DFT results

## RaTe3 (P-42_1m)
PET-MAD-S 1.6 (machine-learned potential) results
remark: doubtful: it relaxed to a cell whose proportions differ from the given one's by over 8%
elastic stiffness c44: 18.06 GPa
ν_H: 0.258
longitudinal sound velocity v_l (polycrystalline): 2.640 km s⁻¹
transverse elastic wave velocity in the polycrystal: 1.508 km s⁻¹
Debye temperature from elastic constants: 147.3 K

## CsNaS (P4_2/mmc)
DFT-PBEsol results
m_e*: 0.33 m0

## Sc3HfAl8 (P3m1)
r²SCAN+SOC results
DOS within ~0.4 eV of E_F: 0.494 states/eV per atom

## CsRb3Tl2Ag2Te4 (Pm)
OFR2 results
enthalpy of formation: -0.7 eV atom⁻¹